clean Cu2O(111), surface Cu atom (bonded to O, and to N of the adsorbate; 0.4 Å below the adsorbate-free surface's top heavy atom) beside reacted SiH3(NiPr2) (split into C6H16NSi (on Cu and O) and H (on Cu)), coverage 0.81 per nm²
functional: r2SCAN+rVV10
remark: another termination may be more stable; the surface is metastable, as it has a lower form; includes a rearrangement of the slab; other products may be lower
internuclear distance of the copper-oxygen bond: 1.86 Å
Cu–N bond length to the adsorbate: 1.99 Å